First-principles data

YFClI (space group R3m, no. 160)
functional: rVV10
theoretical lowest direct band-gap energy E_dir: 2.632 eV